Simulation summary

compound  case  functional  remark  result
the aqueous cleavage of the Ge-O bond of Ge(GeH3)3-OH (a cluster model of germanium) by OH⁻  3 further explicit waters, etchant at 1 mol/L, associative path  PBE0-D3(BJ)/SMD//B3LYP-D4  this method missed its lab check; no saddle was found, so a constrained structure stands in for it  free energy of the Ge–O bond-forming transition state TS1 relative to the isolated reactants at 25 °C 40.2 kJ mol⁻¹
Ge(GeH₃)₂(OH)-GeH₃ as a germanium cluster model, Ge-Ge bond oxidized by H₂O₂(aq) with HF(aq)  microsolvated by 3 additional waters, 1 M etchant with its components preassociated, oxidation via a stepwise route  LC-ωPBE-D3(BJ)/SMD//B3LYP-D4  this method missed its lab check; no saddle was found, so a constrained structure stands in for it  Gibbs free energy of the first transition state (Ge-O bond formation and H transfer) relative to the separated reactants at 25 °C 43.4 kJ mol⁻¹
Si–O bond cleavage in Si(OH)₃-OAl(OH)₂(H₂O) (aluminum silicate cluster model) by H₃PO₄ in aqueous solution  associative attack at 1 molar etchant, with 3 more water molecules included explicitly  PBE0-D3(BJ)/SMD//B3LYP-D4  this method missed its lab check; includes the metal's uptake of water; the metal may hold too few waters; forms with a further bridge, which can be much lower, were left out  Gibbs free energy of the first transition state (Si-O bond formation and H transfer) relative to the separated reactants at 25 °C 24.2 kJ mol⁻¹; ΔG(separated reactants → intermediate adduct) at 25 °C 22.4 kJ mol⁻¹; relative free energy of TS2 at 25 °C (Si-O cleavage, separated reactants taken as zero) 39.0 kJ mol⁻¹
the aqueous cleavage of the Si-Si bond of Si(SiH3)2F-SiH3 (a cluster model of silicon) by acid hydrolysis with H3O⁺  3 further explicit waters, etchant at 1 mol/L, associative path  r²SCAN-D4/SMD//B3LYP-D4  this method missed its lab check; no saddle was found, so a constrained structure stands in for it; probably too high, as the hydronium must stay beside the bond  free energy of the Si–O bond-forming transition state TS1 relative to the isolated reactants at 25 °C 113.7 kJ mol⁻¹
aqueous cleavage of the Si-Si bond of SiH(OSiH3)(SiH3)-SiH3 (a cluster model of silicon's native oxide) by F⁻ with NH4⁺  3 additional explicit water molecules, 1 M preassociated etchant, associative pathway  LC-ωPBE-D3(BJ)/SMD//B3LYP-D4  this method missed its lab check; no saddle was found, so a constrained structure stands in for it  free energy of the Si–F bond-forming transition state TS1 relative to the isolated reactants at 25 °C 42.6 kJ mol⁻¹; Gibbs energy change from the separated reactants to transition state 2 (Si–Si bond scission) at 25 °C 91.1 kJ mol⁻¹
the aqueous cleavage of the Si-O bond of Si(OSiH3)F2-OSiH3 (a cluster model of SiO2) by F⁻  2 further explicit waters, etchant at 1 mol/L, associative path  ωB97M-V/SMD//B3LYP-D4  this method missed its lab check; no saddle was found, so a constrained structure stands in for it; in ωB97M-V/SMD it lies below a neighboring minimum, so is no barrier from that side  free energy of the Si–F bond-forming transition state TS1 relative to the isolated reactants at 25 °C 29.5 kJ mol⁻¹
Ge-N bond-breaking reaction in wet etching of an oxidized germanium nitride surface (modeled as the cluster GeF₃-NH₂) by aqueous HF  associative attack at 1 molar etchant, with 3 more water molecules included explicitly  r²SCAN-D4/SMD//B3LYP-D4  this method missed its lab check; no saddle was found, so a constrained structure stands in for it  first transition-state Gibbs energy referenced to infinitely separated reactants (germanium–fluorine bond formation and 2 hydrogen transfers, 25 °C) 29.1 kJ mol⁻¹
the aqueous oxidation of the Si-Si bond of SiH3-SiH3 (a cluster model of silicon) by H2O2  4 further explicit waters, etchant at 1 mol/L, multistep oxidation  PBE0-D3(BJ)/SMD//B3LYP-D4  this method missed its lab check; in ωB97M-V/SMD it lies below a neighboring minimum, so is no barrier from that side  first transition-state Gibbs energy referenced to infinitely separated reactants (silicon–oxygen bond formation and 2 hydrogen transfers, 25 °C) 81.0 kJ mol⁻¹
HF-induced splitting of Hf(OH)F₂-OHf(OH)₃ (HfO₂ model cluster) at its Hf–O bond with H₃O⁺ as co-reactant under aqueous conditions  3 extra explicit H2O, [preassociated etchant] = 1 M, via initial coordination of the entering group to the metal  r²SCAN-D4/SMD//B3LYP-D4  this method missed its lab check; a structure keeps a stray imaginary mode; includes the metal's uptake of water; the metal may hold too few waters; forms with a further bridge, which can be much lower, were left out  free energy of the Hf–F bond-forming transition state TS1 relative to the isolated reactants at 25 °C -123.8 kJ mol⁻¹
aqueous oxidation of the Si-H bond of SiF₃-H by H₂O₂ with F⁻  microsolvated by 3 additional waters, 1 M etchant with its components preassociated, oxidation via a stepwise route  ωB97M-V/C-PCM//B3LYP-D4  this method missed its lab check; no saddle was found, so a constrained structure stands in for it  free energy of the Si–O bond-forming transition state TS1 relative to the isolated reactants at 25 °C 22.3 kJ mol⁻¹
wet-chemical oxidation of the Si-H bond in a Si(SiH₃)₂F-H cluster representing silicon by aqueous ClO⁻  3 extra explicit H2O, [etchant] = 1 M, multistep oxidation pathway  LC-ωPBE-D3(BJ)/SMD//B3LYP-D4  this method missed its lab check; no saddle was found, so a constrained structure stands in for it  free energy of the Si–O bond-forming transition state TS1 relative to the isolated reactants at 25 °C 42.4 kJ mol⁻¹
aqueous-phase scission of the indium–nitrogen bond in In(OH)₂(H₂O)-NHIn(OH)₂(H₂O) (a molecular model for InN) by H₃PO₄  explicit solvation by 3 further H2O, 1 mol dm⁻³ etchant, mechanism in which the metal first coordinates the new ligand  ωB97M-V/SMD//B3LYP-D4  this method missed its lab check; includes the metal's uptake of water; the metal may hold too few waters; forms with a further bridge, which can be much lower, were left out  free energy of the In–O bond-forming transition state TS1 relative to the isolated reactants at 25 °C -72.8 kJ mol⁻¹; ΔG(separated reactants → intermediate) at 25 °C, with the bond still intact and a new ligand other than water on the metal -113.0 kJ mol⁻¹; Gibbs free energy ΔG at 25 °C of the second transition state, in which the In–N bond breaks and H is transferred, referenced to infinitely separated reactants -36.4 kJ mol⁻¹; ΔGPC relative to isolated reactants (T = 25 °C) -124.5 kJ mol⁻¹
HF₂⁻-induced splitting of VO(OH)₂-OVO(OH)₂ (V₂O₅ model cluster) at its V–O bond under aqueous conditions  explicit solvation by 3 further H2O, 1 mol dm⁻³ etchant, mechanism in which the metal first coordinates the new ligand  LC-ωPBE-D3(BJ)/SMD//B3LYP-D4  this method missed its lab check; includes the metal's uptake of water; the metal may hold too few waters; forms with a further bridge, which can be much lower, were left out  Gibbs free energy of the first transition state (V-F bond formation and H transfer) relative to the separated reactants at 25 °C 35.9 kJ mol⁻¹; relative Gibbs energy of intermediate 1 (bond intact, new group other than H2O on the metal center, 25 °C, separated reactants = 0) -8.5 kJ mol⁻¹; ΔG of the second intermediate vs. separated reactants (bond intact, new ligand other than H2O on the metal, 25 °C) -1.9 kJ mol⁻¹; ΔG of INT3 vs. separated reactants (bond intact, new ligand other than H2O on the metal, 25 °C) 11.9 kJ mol⁻¹
the aqueous cleavage of the Si-O bond of SiF3-OSi(OH)3 (a cluster model of SiO2) by HF2⁻  2 further explicit waters, etchant at 1 mol/L, associative path  LC-ωPBE-D3(BJ)/SMD//B3LYP-D4  this method missed its lab check; the vibrations don't confirm a saddle  free energy of the Si–F bond-forming transition state TS1 relative to the isolated reactants at 25 °C 14.4 kJ mol⁻¹
the aqueous cleavage of the Ge-N bond of GeF3-NHGe(OH)3 (a cluster model of the oxidised surface of a nitride of Ge) by F⁻  3 further explicit waters, etchant at 1 mol/L, associative path  LC-ωPBE-D3(BJ)/SMD//B3LYP-D4  this method missed its lab check  free energy of the Ge–F bond-forming transition state TS1 relative to the isolated reactants at 25 °C 22.2 kJ mol⁻¹; Gibbs free energy of the first intermediate (adduct) relative to the separated reactants at 25 °C -40.5 kJ mol⁻¹; ΔG(separated reactants → transition state 2) for forming the Ge–O bond at 25 °C -24.2 kJ mol⁻¹; relative Gibbs energy of the adduct INT2 (25 °C, separated reactants as zero) -36.5 kJ mol⁻¹; free energy of the third transition state (3 hydrogen transfers) relative to the isolated reactants at 25 °C -18.4 kJ mol⁻¹; Gibbs free energy change for forming the third intermediate (adduct) from the isolated reactants at 25 °C -86.7 kJ mol⁻¹
the aqueous cleavage of the Ge-Ge bond of GeH(GeH3)2-GeH3 (a cluster model of germanium) by HF2⁻ with NH4⁺  3 further explicit waters, etchant at 1 mol/L, its parts already together, direct path with no adduct  r²SCAN-D4/SMD//B3LYP-D4  this method missed its lab check; no saddle was found, so a constrained structure stands in for it  relative Gibbs free energy of TS1 (Ge-F bond making, Ge-Ge bond breaking, 25 °C, separated reactants = 0) 157.9 kJ mol⁻¹
H₃PO₄ attack on cyclic SiF₂O(SiH₂O) (a molecular model of strained SiO₂) in aqueous solution with cleavage of the Si–O bond at SiF₂-O  associative attack at 1 molar etchant, with 3 more water molecules included explicitly  LC-ωPBE-D3(BJ)/SMD//B3LYP-D4  this method missed its lab check; no saddle was found, so a constrained structure stands in for it  free energy of the Si–O bond-forming transition state TS1 relative to the isolated reactants at 25 °C 35.4 kJ mol⁻¹
aqueous oxidation of the Si-Si bond of SiF3-SiH2BH3⁻ (a cluster model of boron-doped silicon) by HO2⁻  3 extra explicit H2O, [etchant] = 1 M, multistep oxidation pathway  ωB97M-V/C-PCM//B3LYP-D4  this method missed its lab check; no saddle was found, so a constrained structure stands in for it; continuum solvation is poor at so high a charge  free energy of the Si–O bond-forming transition state TS1 relative to the isolated reactants at 25 °C 34.4 kJ mol⁻¹
the aqueous oxidation of the Ge-Si bond of Ge(OH)3-SiH3 (a cluster model of SiGe) by peracetic acid  3 further explicit waters, etchant at 1 mol/L, multistep oxidation  r²SCAN-D4/SMD//B3LYP-D4  this method missed its lab check  Gibbs energy of the first transition state relative to the separated reactants (Si-O forms, Ge-Si breaks and 3 H transfers, 25 °C) 49.4 kJ/mol; G_INT − ΣG(isolated reactants) at 25 °C for the bond-broken intermediate with the vacated site unoccupied 11.8 kJ mol⁻¹; Gibbs energy of the second transition state relative to the separated reactants (Ge-O forms, O-O breaks and H transfer, 25 °C) 5.3 kJ/mol
F⁻-induced Si–C bond rupture in SiF₃-C(SiH₃)₃ (a molecular model of SiC or SiCO) in aqueous media  associative attack at 1 molar etchant, with 3 more water molecules included explicitly  PBE0-D3(BJ)/SMD//B3LYP-D4  this method missed its lab check; no saddle was found, so a constrained structure stands in for it; in ωB97M-V/SMD it lies below a neighboring minimum, so is no barrier from that side  free energy of the Si–F bond-forming transition state TS1 relative to the isolated reactants at 25 °C 40.9 kJ mol⁻¹
aqueous oxidation of the Si-H bond of SiH-H on an edge of a ten-atom cage cut from silicon and capped with H, as on a (100) face (a cluster model of silicon) by ClO⁻  3 extra explicit H2O, [etchant] = 1 M, multistep oxidation pathway  ωB97M-V/C-PCM//B3LYP-D4  this method missed its lab check; in ωB97M-V/SMD it lies below a neighboring minimum, so is no barrier from that side  free energy of the Si–O bond-forming transition state TS1 relative to the isolated reactants at 25 °C 44.4 kJ mol⁻¹
aqueous oxidation of the Si-As bond of SiH2(OH)-AsH2 (a cluster model of arsenic-doped silicon) by H2O2 with HF  microsolvated by 3 additional waters, 1 M etchant with its components preassociated, oxidation via a stepwise route  r²SCAN-D4/SMD//B3LYP-D4  this method missed its lab check; no saddle was found, so a constrained structure stands in for it; in ωB97M-V/SMD it lies below a neighboring minimum, so is no barrier from that side  Gibbs free energy of the first transition state (Si-O bond formation and H transfer) relative to the separated reactants at 25 °C 46.2 kJ mol⁻¹
oxidation of the Si-Si bond in the silicon cluster model Si(OH)₃-SiH(SiH₃)₂ by H₂O₂ in aqueous solution  3 extra explicit H2O, [etchant] = 1 M, multistep oxidation pathway  PBE0-D3(BJ)/SMD//B3LYP-D4  this method missed its lab check; in ωB97M-V/SMD it lies below a neighboring minimum, so is no barrier from that side  Gibbs free energy of the first transition state (Si-O bond formation and H transfer) relative to the separated reactants at 25 °C 71.5 kJ mol⁻¹
the aqueous cleavage of the Si-O bond of Si(OH)3-OSi(CH3)3 (a cluster model of a silylated oxide or low-k film) by H3PO4  3 further explicit waters, etchant at 1 mol/L, associative path  ωB97M-V/SMD//B3LYP-D4  this method missed its lab check; in ωB97M-V/SMD it lies below a neighboring minimum, so is no barrier from that side  free energy of the Si–O bond-forming transition state TS1 relative to the isolated reactants at 25 °C 61.5 kJ mol⁻¹; Gibbs free energy at 25 °C of the fifth transition structure (breaking Si–O bond) referenced to the infinitely separated reactants 69.9 kJ mol⁻¹
aqueous HF–H₃O⁺ etching of the Si-O bond of SiF₂-O in the ring cluster SiF₂O(SiH₂O) (model of strained SiO₂)  3 additional explicit water molecules, 1 M preassociated etchant, associative pathway  DLPNO-CCSD(T)/CBS//B3LYP-D4 plus ωB97M-V/SMD solvation  this method missed its lab check; in ωB97M-V/SMD it lies below a neighboring minimum, so is no barrier from that side  Gibbs free energy of the first transition state (Si-F bond formation and H transfer) relative to the separated reactants at 25 °C 38.8 kJ mol⁻¹; Gibbs free energy ΔG at 25 °C of the second transition state, in which the Si–O bond breaks and H is transferred, referenced to infinitely separated reactants -37.1 kJ mol⁻¹
the aqueous cleavage of the Si-O bond of Si(CH3)(OH)2-OH (a cluster model of a low-k organosilicate) by water  3 further explicit waters, in pure water, associative path  LC-ωPBE-D3(BJ)/SMD//B3LYP-D4  this method missed its lab check; in ωB97M-V/SMD it lies below a neighboring minimum, so is no barrier from that side  first transition-state Gibbs energy referenced to infinitely separated reactants (silicon–oxygen bond formation and 2 hydrogen transfers, 25 °C) 110.4 kJ mol⁻¹; Gibbs free energy of TS2 (Si–O bond cleavage with 2 H transfers) relative to the separated reactants at 25 °C 110.0 kJ mol⁻¹
Ge–Ge bond scission by HF₂⁻ in water for the germanium model cluster Ge(OH)₂F–GeH₃  associative attack at 1 molar etchant, with 3 more water molecules included explicitly  ωB97M-V/SMD//B3LYP-D4  this method missed its lab check; the vibrations don't confirm a saddle  free energy of the Ge–F bond-forming transition state TS1 relative to the isolated reactants at 25 °C 25.0 kJ mol⁻¹
aqueous oxidation of the Si-Si bond of SiH-Si at a corner of a ten-atom cage cut from silicon and capped with H, as on a (111) face (a cluster model of silicon) by peracetic acid with HF  microsolvated by 3 additional waters, 1 M etchant with its components preassociated, oxidation via a stepwise route  PBE0-D3(BJ)/SMD//B3LYP-D4  this method missed its lab check; in ωB97M-V/SMD it lies below a neighboring minimum, so is no barrier from that side  Gibbs free energy of the first transition state (Si-O bond formation and H transfer) relative to the separated reactants at 25 °C 106.2 kJ mol⁻¹
the aqueous oxidation of the Ge-H bond of Ge(GeH3)(OH)2-H (a cluster model of germanium) by H2O2  3 further explicit waters, etchant at 1 mol/L, multistep oxidation  ωB97M-V/SMD//B3LYP-D4  this method missed its lab check; in ωB97M-V/SMD it lies below a neighboring minimum, so is no barrier from that side  first transition-state Gibbs energy referenced to infinitely separated reactants (germanium–oxygen bond formation and 2 hydrogen transfers, 25 °C) 87.6 kJ mol⁻¹
aqueous cleavage of the Si-O bond of Si-OH at a corner of the cube Si8O12, whose other corners bear H (a cluster model of SiO2) by HF  associative attack at 1 molar etchant, with 3 more water molecules included explicitly  ωB97M-V/SMD//B3LYP-D4  this method missed its lab check  first transition-state Gibbs energy referenced to infinitely separated reactants (silicon–fluorine bond formation and 2 hydrogen transfers, 25 °C) 59.2 kJ mol⁻¹; Gibbs free energy of the first intermediate (adduct) relative to the separated reactants at 25 °C 56.7 kJ mol⁻¹; free energy at 25 °C of the second activated complex (2 hydrogen transfers) relative to the sum of the individual reactant free energies 61.5 kJ mol⁻¹; relative Gibbs energy of the adduct INT2 (25 °C, separated reactants as zero) 45.2 kJ mol⁻¹; ΔGPC relative to isolated reactants (T = 25 °C) 19.2 kJ mol⁻¹
the aqueous cleavage of the Hf-O bond of Hf(OH)3-OSi(OH)3 (a cluster model of a silicate of Hf) by HCl  3 further explicit waters, etchant at 1 mol/L, its parts already together, a path on which the metal first binds the new group  r²SCAN-D4/SMD//B3LYP-D4  this method missed its lab check; includes the metal's uptake of water; the metal may hold too few waters; forms with a further bridge, which can be much lower, were left out  free energy of the Hf–Cl bond-forming transition state TS1 relative to the isolated reactants at 25 °C -43.2 kJ mol⁻¹
aqueous oxidation of the Si-Si bond of SiF3-SiH2BH3⁻ (a cluster model of boron-doped silicon) by H2O2  3 extra explicit H2O, [etchant] = 1 M, multistep oxidation pathway  DLPNO-CCSD(T)/CBS//B3LYP-D4 plus ωB97M-V/SMD solvation  this method missed its lab check; in ωB97M-V/SMD it lies below a neighboring minimum, so is no barrier from that side  Gibbs free energy of the first transition state (Si-O bond formation and H transfer) relative to the separated reactants at 25 °C 64.1 kJ mol⁻¹